First-principles data

Within PBEsol, random vacancies on the Lu sublattice of intermetallic Al3Lu (Pm-3m) (c = 5.8/100 per lattice site, or 23% relative to Lu sites only) is found to have a typical nearest-neighbour Lu–Lu separation of 4.07 Å, a typical distance d(Lu–Al) to the closest Al atom of 2.89 Å and a typical nearest-neighbour Al–Al separation of 2.82 Å.